Computed values

Ag2SnF7 (C2/c); r²SCAN; electron density-of-states effective mass 6.1 m₀; effective density of states in the conduction band at 300 K 3.8e+20 cm^-3; energy difference from the first conduction band to the next with the same spin 0.00 eV; energy separation to the opposite-spin conduction band minimum 2.11 eV; m_h* 4.0 m₀; valence band DOS mass 6.6 m₀
Li₃YU₂Te₆ (C2/m, monoclinic); r2SCAN+rVV10; electron density-of-states effective mass 0.85 m₀; effective density of states in the conduction band at 300 K 2e+19 cm^-3; energy difference from the first conduction band to the next with the same spin 0.00 eV; m_h* 12 m₀; valence band DOS mass 13 m₀; effective density of states for holes at T = 300 K 1.1e+21 cm^-3
C8H18Cl2N2O2Zn (P-1); r2SCAN+rVV10; electron density-of-states effective mass 1.7 m₀; effective density of states in the conduction band at 300 K 5.5e+19 cm^-3; splitting between the lowest and second-lowest conduction bands 0.32 eV; m_h* 13 m₀; valence band DOS mass 8.2 m₀; effective density of states for holes at T = 300 K 5.9e+20 cm^-3
K₂TlBiF₆ (R3, rhombohedral); r²SCAN; electron density-of-states effective mass 2.0 m₀; effective density of states in the conduction band at 300 K 6.8e+19 cm^-3; splitting between the lowest and second-lowest conduction bands 0.47 eV; m_h* 1.5 m₀; valence band DOS mass 1.5 m₀; effective density of states for holes at T = 300 K 4.5e+19 cm^-3
NaBi₂USe₆ (R3, rhombohedral); r2SCAN+rVV10; electron density-of-states effective mass 6.5 m₀; effective density of states in the conduction band at 300 K 4.2e+20 cm^-3; energy difference from the first conduction band to the next with the same spin 0.02 eV; energy separation to the opposite-spin conduction band minimum 0.45 eV; m_h* 0.69 m₀; valence band DOS mass 0.61 m₀
Cs2MnSnTe4 (Fddd); r2SCAN+rVV10; electron density-of-states effective mass 0.39 m₀; effective density of states in the conduction band at 300 K 6e+18 cm^-3; energy difference from the first conduction band to the next with the same spin 0.20 eV; m_h* 3.3 m₀; valence band DOS mass 4.4 m₀; effective density of states for holes at T = 300 K 2.3e+20 cm^-3
Tl₂PmYSe₄ (P2/m, monoclinic); r2SCAN+rVV10; electron density-of-states effective mass 1.4 m₀; effective density of states in the conduction band at 300 K 4.4e+19 cm^-3; splitting between the lowest and second-lowest conduction bands 0.07 eV; m_h* 0.28 m₀; valence band DOS mass 0.30 m₀; effective density of states for holes at T = 300 K 4.1e+18 cm^-3
NiCl₂·4H₂O (P2₁/c, monoclinic); r2SCAN+U+rVV10; electron density-of-states effective mass 28 m₀; effective density of states in the conduction band at 300 K 3.7e+21 cm^-3; energy difference from the first conduction band to the next with the same spin 0.00 eV; m_h* 36 m₀; valence band DOS mass 17 m₀; effective density of states for holes at T = 300 K 1.8e+21 cm^-3
Tl₂CeNpSe₄ (P2/m, monoclinic); r2SCAN+rVV10; electron density-of-states effective mass 7.2 m₀; effective density of states in the conduction band at 300 K 4.9e+20 cm^-3; energy difference from the first conduction band to the next with the same spin 0.00 eV; energy separation to the opposite-spin conduction band minimum 0.23 eV; valence band DOS mass 16 m₀; effective density of states for holes at T = 300 K 1.5e+21 cm^-3
Rb₃HTe (Pm-3m, cubic); r2SCAN+rVV10; electron density-of-states effective mass 0.91 m₀; effective density of states in the conduction band at 300 K 2.2e+19 cm^-3; splitting between the lowest and second-lowest conduction bands 0.00 eV; m_h* 1.4 m₀; valence band DOS mass 3.0 m₀; effective density of states for holes at T = 300 K 1.3e+20 cm^-3
CsRbSnF₄ (I4mm, tetragonal); r2SCAN+rVV10; electron density-of-states effective mass 0.61 m₀; effective density of states in the conduction band at 300 K 1.2e+19 cm^-3; splitting between the lowest and second-lowest conduction bands 1.29 eV; m_h* 2.0 m₀; valence band DOS mass 3.5 m₀; effective density of states for holes at T = 300 K 1.7e+20 cm^-3
Ba₅Ga₂Se₈ (Cmce, orthorhombic); r2SCAN+rVV10; electron density-of-states effective mass 0.53 m₀; effective density of states in the conduction band at 300 K 9.6e+18 cm^-3; splitting between the lowest and second-lowest conduction bands 0.23 eV; m_h* 1.4 m₀; valence band DOS mass 2.1 m₀; effective density of states for holes at T = 300 K 7.5e+19 cm^-3
RbK2AlP2 (Ibam); r2SCAN+rVV10; electron density-of-states effective mass 0.26 m₀; effective density of states in the conduction band at 300 K 3.3e+18 cm^-3; splitting between the lowest and second-lowest conduction bands 1.02 eV; m_h* 1.0 m₀; valence band DOS mass 1.3 m₀; effective density of states for holes at T = 300 K 3.8e+19 cm^-3
ordered Mg₀.₅Zn₀.₅VO₃ (Cm, monoclinic); r2SCAN+U; electron density-of-states effective mass 11 m₀; effective density of states in the conduction band at 300 K 9.7e+20 cm^-3; energy difference from the first conduction band to the next with the same spin 0.25 eV; energy separation to the opposite-spin conduction band minimum 0.72 eV; m_h* 4.5 m₀; valence band DOS mass 5.7 m₀
PbMnVCl₆ (P-31c, trigonal); r2SCAN+U+rVV10; electron density-of-states effective mass 2.0 m₀; effective density of states in the conduction band at 300 K 7.1e+19 cm^-3; energy difference from the first conduction band to the next with the same spin 0.25 eV; m_h* 25 m₀; valence band DOS mass 24 m₀; effective density of states for holes at T = 300 K 2.9e+21 cm^-3
MnTe₂O₅ (P4₂/nbc, tetragonal); r2SCAN+U; electron density-of-states effective mass 0.71 m₀; effective density of states in the conduction band at 300 K 1.5e+19 cm^-3; energy difference from the first conduction band to the next with the same spin 0.54 eV; m_h* 44 m₀; valence band DOS mass 12 m₀; effective density of states for holes at T = 300 K 1.1e+21 cm^-3
TlCuMnSe2 (I-4m2); r²SCAN; electron density-of-states effective mass 0.43 m₀; effective density of states in the conduction band at 300 K 7.1e+18 cm^-3; energy difference from the first conduction band to the next with the same spin 0.11 eV; m_h* 1.0 m₀; valence band DOS mass 2.4 m₀; effective density of states for holes at T = 300 K 9.5e+19 cm^-3
Sr(VO)₂(PO₄)₂·4H₂O (Cc, monoclinic); r2SCAN+U; electron density-of-states effective mass 7.2 m₀; effective density of states in the conduction band at 300 K 4.9e+20 cm^-3; energy difference from the first conduction band to the next with the same spin 0.00 eV; energy separation to the opposite-spin conduction band minimum 0.74 eV; m_h* 4.9 m₀; valence band DOS mass 4.5 m₀
CoAuO2 (P63/mmc); r2SCAN+U; electron density-of-states effective mass 2.7 m₀; effective density of states in the conduction band at 300 K 1.1e+20 cm^-3; splitting between the lowest and second-lowest conduction bands 0.65 eV; m_h* 0.68 m₀; valence band DOS mass 3.0 m₀; effective density of states for holes at T = 300 K 1.3e+20 cm^-3
Li₃Cr₂TiSe₆ (C2/m, monoclinic); r²SCAN; electron density-of-states effective mass 3.9 m₀; effective density of states in the conduction band at 300 K 1.9e+20 cm^-3; energy difference from the first conduction band to the next with the same spin 0.02 eV; energy separation to the opposite-spin conduction band minimum 0.25 eV; m_h* 3.5 m₀; valence band DOS mass 5.9 m₀
CaFeTaO₅ (C2/c, monoclinic); r2SCAN+U; electron density-of-states effective mass 5.4 m₀; effective density of states in the conduction band at 300 K 3.2e+20 cm^-3; energy difference from the first conduction band to the next with the same spin 0.00 eV; m_h* 4.1 m₀; valence band DOS mass 7.6 m₀; effective density of states for holes at T = 300 K 5.2e+20 cm^-3
LiLa2RuO6 (P21/c); r²SCAN; electron density-of-states effective mass 3.5 m₀; effective density of states in the conduction band at 300 K 1.6e+20 cm^-3; energy difference from the first conduction band to the next with the same spin 0.10 eV; m_h* 4.1 m₀; valence band DOS mass 4.6 m₀; effective density of states for holes at T = 300 K 2.5e+20 cm^-3
RbBaSiO₃(OH) (P2₁, monoclinic); r²SCAN; electron density-of-states effective mass 0.48 m₀; effective density of states in the conduction band at 300 K 8.3e+18 cm^-3; splitting between the lowest and second-lowest conduction bands 0.97 eV; m_h* 4.2 m₀; valence band DOS mass 4.2 m₀; effective density of states for holes at T = 300 K 2.2e+20 cm^-3
BiCm3Sn4O14 (R-3m); r²SCAN; electron density-of-states effective mass 0.31 m₀; effective density of states in the conduction band at 300 K 4.4e+18 cm^-3; energy difference from the first conduction band to the next with the same spin 1.04 eV; energy separation to the opposite-spin conduction band minimum 0.05 eV; m_h* 2.6 m₀; valence band DOS mass 2.9 m₀